Computed values

Formula, Case, Theory, Remark, ZPE(product) − ZPE(separated reactants) [eV]
"Si(111), with one Cl on each top Si atom", "etch step (*Si)3SiCl + Br2(g) → (*Si)2SiBrCl + *SiBr (Br2 breaking the Si-Si back bond), 1.15 nm² cell", r2SCAN+rVV10, "a ligand bridges two atoms, which the equation doesn't show; other bonds change too", 0.02